Simulation summary

| compound | system | method | computed band-gap energy [eV] | experimental value |
|---|---|---|---|---|
| NiAs-type MgSe | +3% biaxial strain in the (0001) plane | HSE12 | 3.14 | unstrained MgSe (zinc blende, F-43m): band gap = 4.05 eV (300 K) |